DFT results

| Crystal | Theory | Remark | Result |
|---|---|---|---|
| Ir(CH2CHCH2)2* → Ir(CH2CHCH2)* + CH2CHCH2* on Ir(211) | rev-vdW-DF2 | - | Ir-C bond length in the transition state (breaking bond) 2.45 Å; TS imaginary mode frequency with a frozen slab (absolute value) 70 1/cm; Bader charge on the adsorbate in the transition state (net) -0.21 e; ΔE_ZPE‡ for the forward reaction -0.03 eV |
| *Ir(CH3)(CO)3 + *H → *Ir(CO)3 + *CH4 on the mixed Al/Ir-terminated IrAl(110) surface | rev-vdW-DF2 | - | Ir-C bond length in the transition state (breaking bond) 2.32 Å; C-H bond length in the transition state (forming bond) 1.57 Å; TS imaginary mode frequency with a frozen slab (absolute value) 848 1/cm; Bader charge on the adsorbate in the transition state (net) -1.09 e; ΔE_ZPE‡ for the forward reaction -0.01 eV |
| the reaction Ir(CH2CHCH2)3* + H* → Ir(CH2CHCH2)2* + CH3CHCH2* on Si-terminated IrSi(011) (axes b < a < c) | rev-vdW-DF2 | DFT didn't follow the whole path | Ir-C bond length in the transition state (breaking bond) 2.14 Å; C-H bond length in the transition state (forming bond) 2.57 Å; TS imaginary mode frequency with a frozen slab (absolute value) 120 1/cm; Bader charge on the adsorbate in the transition state (net) -0.66 e; ΔE_ZPE‡ for the forward reaction -0.05 eV |